Relaxed structures from a DFT study of the gas-phase ligand exchange Hf(C2H5)Cl3 + Zn(C2H5)2 → Hf(C2H5)2Cl2 + Zn(C2H5)Cl

They can include metastable forms and fragments. Learned potentials proposed many of the starting structures.

A free molecule (4 C, 2 Cl, 10 H and 1 Hf atoms, singlet), relaxed in ωB97X-D3(BJ):
17
pbc="F F F"
Hf -0.277 -1.174 0.963
C 0.887 0.642 1.332
H 1.2 0.666 2.393
H 1.82 0.609 0.738
C 0.054 1.889 0.984
H -0.885 1.928 1.563
H 0.596 2.827 1.191
H -0.223 1.911 -0.084
C -0.951 -0.927 -1.103
H -1.464 -1.853 -1.428
H -1.711 -0.123 -1.154
C 0.244 -0.618 -2.022
H -0.051 -0.538 -3.082
H 1.017 -1.404 -1.966
H 0.731 0.335 -1.754
Cl 1.147 -3.037 1.031
Cl -2.134 -1.134 2.398

The products' complex (6 C, 3 Cl, 15 H, 1 Hf and 1 Zn atoms, singlet), relaxed in ωB97X-D3(BJ):
26
pbc="F F F"
Hf 0.402 1.501 0.67
C 1.352 2.792 -0.817
H 1.437 3.831 -0.454
H 2.36 2.456 -1.115
C 0.363 2.703 -1.994
H 0.648 3.345 -2.845
H -0.656 3.014 -1.697
H 0.289 1.675 -2.391
Cl 1.558 -0.51 -0.491
Cl -0.997 3.129 1.647
Cl -1.657 0.085 0.137
Zn -0.414 -1.648 -0.799
C 1.654 1.107 2.418
H 1.755 2.006 3.049
H 2.669 0.759 2.163
C 0.857 0.012 3.151
H -0.174 0.338 3.38
H 0.783 -0.913 2.551
H 1.311 -0.279 4.114
C -1.017 -3.364 -1.518
H -0.481 -4.166 -0.983
H -0.682 -3.431 -2.568
C -2.535 -3.569 -1.422
H -2.888 -3.534 -0.378
H -2.845 -4.545 -1.836
H -3.09 -2.792 -1.972

The reactants' complex (6 C, 3 Cl, 15 H, 1 Hf and 1 Zn atoms, singlet), relaxed in ωB97X-D3(BJ):
26
pbc="F F F"
Hf 0.264 1.302 0.823
C 0.019 2.858 -0.691
H -0.671 3.602 -0.244
H 1.01 3.36 -0.71
C -0.426 2.483 -2.107
H -0.494 3.36 -2.772
H -1.417 2.001 -2.097
H 0.276 1.772 -2.571
Cl 1.761 0.073 -0.562
Cl 0.87 2.739 2.587
Cl -2.001 0.619 0.468
Zn -0.274 -1.57 0.576
C -0.761 -2.815 -0.841
H -1.639 -3.402 -0.519
H 0.057 -3.544 -0.976
C -1.057 -2.1 -2.168
H -1.89 -1.384 -2.068
H -0.185 -1.528 -2.526
H -1.332 -2.809 -2.968
C 0.252 -0.77 2.371
H -0.204 -1.629 2.9
H -0.318 0.065 2.831
C 1.737 -0.688 2.746
H 2.282 -1.576 2.391
H 1.885 -0.595 3.834
H 2.257 0.176 2.295
